Calculations on a Ga atom (bonded to 4 O at 1.84 to 1.89 Å) in amorphous Ga-Zn oxide (Ga:Zn = 1:2) (defect-free, quenched sample 1) with r2SCAN with semicore states (remark: such values missed their lab check; a learned potential made the glass) yield a ⁷¹Ga NMR quadrupolar coupling parameter C_Q of -24.4 MHz. With HSE06 on r2SCAN geometries, we obtain for a Ga atom (bonded to 4 O; 3.81 Å from the defect) at interstitial H (charge -1; as H on metal; nearest metals Zn at 1.7 Å, In at 1.9 Å, Ga at 2.9 Å, In at 3.1 Å and Ga at 3.5 Å) in amorphous InGaZnO4 (cooled at 270 K/ps) (remark: such values missed their lab check; a learned potential made the glass; usually not the lowest form at this charge; includes a lasting rearrangement of the glass) a ⁷¹Ga NMR quadrupolar coupling parameter C_Q of -18.5 MHz. Calculations on a Ga atom (bonded to 4 O at 1.84 to 1.91 Å) in amorphous In-Ga-O with In:Ga = 2:1 (defect-free, quenched sample 1) with HSE06 on r2SCAN geometries (remark: such values missed their lab check; a learned potential made the glass) yield a ⁷¹Ga NMR quadrupolar coupling parameter C_Q of 19.0 MHz. Calculations on a Ga atom (bonded to 4 O; to 5 O without the defect; 3.46 Å from the defect) at an O vacancy (charge 0; the missing O was bonded to 2 In and 1 Ga; nearest metals Ga at 1.5 Å, In at 1.7 Å, In at 2.7 Å, Ga at 3.1 Å and Ga at 3.2 Å) in amorphous In-Ga-O with In:Ga = 1:1 with HSE06 on r2SCAN geometries (remark: such values missed their lab check; a learned potential made the glass) yield a ⁷¹Ga NMR quadrupolar coupling parameter C_Q of -17.3 MHz.